We ran vdW-DF2 on the (010) surface of BaCu2Al [Pmmn] (3.5 Å film) and found that its surface energy is 0.8 J/m2. We ran DFT-HSE06 on aluminum incorporated on the zinc sublattice in MgCdZnSe3 [Imm2] (1 in 5) and found that its calculated largest Eg near the Fermi energy is 2.201 eV and its calculated HOMO-LUMO energy gap ΔEHL is 0.000 eV. We ran DFT-r2SCAN on neutral antisite iridium on the gallium sublattice in TiIr2Ga [I4/mmm] (32-atom cell) and found that its D(E) averaged from about 0.4 eV below to about 0.4 eV above EF is 0.315 states/eV per atom. When the (001) surface of TiSnS4 [P21/c] (9.1 Å film) is calculated with DFT-HSE06, the electron affinity is 5.0 eV.